First-principles data

Formula  Space group  Functional  Remark  Result
HgAsP  P3m1, No. 156  HSE06 + spin-orbit coupling  -  ni(300 K) 2.1e+14 cm⁻³; ni(600 K) 2e+17 cm⁻³; ni(900 K) 2.5e+18 cm⁻³
Ca5Al2P6  Pbam, No. 55  HSE06 + spin-orbit coupling  -  ni(600 K) 1.2e+15 cm⁻³; ni(900 K) 9.7e+16 cm⁻³
CdAlSbTe  R3m, No. 160  HSE06 + spin-orbit coupling  -  ni(900 K) 1.2e+15 cm⁻³
SrZnSb2  Pnma, No. 62  r2SCAN + spin-orbit coupling  The undoped crystal's own electrons and holes change the coefficient by 10 μV/K or more up to 10²⁰ per cm³ at 300 K, up to 10²⁰ at 600 K and up to 10²¹ at 900 K, and the second set's often at heavier doping and lower temperature too. Those values, of which some even have their sign reversed, hang on the overlap, and on giving electrons and holes the same relaxation time. r2SCAN can close a real gap. HSE06 gives these bands no gap  ni(300 K) 3.8e+19 cm⁻³; ni(600 K) 7.8e+19 cm⁻³; ni(900 K) 1.4e+20 cm⁻³